Simulation summary

RPBE on rescaled r2SCAN geometries predicts that a freestanding (111) thin film (t = 1.1 nm) of Rh [Fm3̄m] (5 layers of atoms, upper face decorated with ordered oxygen adatoms at an areal density of 8 nm⁻²) (remark: functionals differ widely on its moments) has a maximum atomic magnetic moment of 0.00 Bohr magnetons.
HSE06 (partly with r2SCAN force constants) + T-matrix and Boltzmann transport gives a Fe-on-Al substitution in 2H-AlN (defect charge -1, spin moment 4 μ_B, concentration 1·10²⁰ cm⁻³, neglecting scattering by free electrons and holes) (remark: the same calculation in r2SCAN missed its lab check on dopants that give free carriers; leaves out scattering by the defect's spin or reorientation) a mean phonon-defect scattering rate at 2 THz (mass perturbation only) of 0.15 ns⁻¹, a mean phonon-defect scattering rate at 3 THz (mass perturbation only) of 0.90 ns⁻¹, a mean phonon-defect scattering rate at 4 THz (mass perturbation only) of 3.8 ns⁻¹, a mean phonon-defect scattering rate at 6 THz (mass perturbation only) of 56 ns⁻¹, a mean phonon-defect scattering rate at 8 THz (mass perturbation only) of 52 ns⁻¹ and a mean phonon-defect scattering rate at 12 THz (mass perturbation only) of 41 ns⁻¹.
r2SCAN gives a Ga atom (bonded to 5 O; 3.78 Å from the defect) at interstitial H (charge +1; as a hydroxyl; nearest metals In at 2.5 Å, In at 2.7 Å, In at 2.7 Å, In at 2.9 Å and In at 3.0 Å) in a-In-Ga-O (cation ratio In:Ga = 3:1) (remark: not checked against measurements; a learned potential made the glass; includes a lasting rearrangement of the glass; without the cell's charged background, about 0.2 eV higher per unit of positive charge; with the core hole its sign may differ) a Ga 1s BE shift (initial state only) vs. mean Ga BE of the defect-free film of -0.14 eV and an initial-state ΔBE(Ga 1s) vs. the same atom without the defect of 0.10 eV.
r2SCAN gives a Ga atom (bonded to 4 O; 3.32 Å from the defect) at interstitial H (charge +1; as a hydroxyl; nearest metals Ga at 2.4 Å, Ga at 2.4 Å, Ga at 2.7 Å, Ga at 2.8 Å and Ga at 3.0 Å) in a-In-Ga-O (cation ratio In:Ga = 1:2) (remark: such values missed their lab check; a learned potential made the glass; includes a lasting rearrangement of the glass) a quadrupole interaction constant C_Q of the ⁷¹Ga nucleus of -17.3 MHz and a η (EFG) of 0.60.